DFT results

Q: What does r2SCAN meta-GGA give for an interstitial K atom in bixbyite Y2O3 (remark: a lower state may be missing)?
A: The unpaired electrons (charge +1) is 0.0 and the unpaired electrons (charge 0) is 1.

Task: estimate the r2SCAN meta-GGA result for Ti on Ga's site in GaAl7N8 in Cm (an ordered alloy) (remark: the spin is unsure).
Answer: unpaired electrons (charge +1) 0.0, unpaired electrons (charge 0) 1, unpaired electrons (charge -1) 2, local moment on the Ti atom (charge 0, in its PAW sphere) 0.84 μB and local moment on the Ti atom (charge -1, in its PAW sphere) 1.48 μB

Task: estimate the r2SCAN meta-GGA result for Ga on Cu's site in Cu2O in Pn-3m.
Answer: unpaired electrons (charge +2) 0.0, unpaired electrons (charge +1) 1, unpaired electrons (charge 0) 0.0 and local moment on the Ga atom (charge +1, in its PAW sphere) 0.13 μB

Q: What does r2SCAN meta-GGA give for O on Ge's site in diamond-cubic Ge in Fd-3m?
A: The unpaired electrons (charge 0) is 0.0, the unpaired electrons (charge -1) is 1, the unpaired electrons (charge -2) is 0.0 and the local moment on the O atom (charge -1, in its PAW sphere) is 0.04 μB.